formula & space group & system & theory & density of states N(E) averaged over approximately E$_{F}$ ± 0.2 eV [states/eV per atom] \\
\hline
Co$_{3}$Ge$_{2}$SiTi$_{3}$ & P$\bar{6}$, No. 174 & at a pressure of 4 GPa & LDA (VWN) & 0.762 \\
TiNbSiGe & Pmmm & - & PBE & 0.547 \\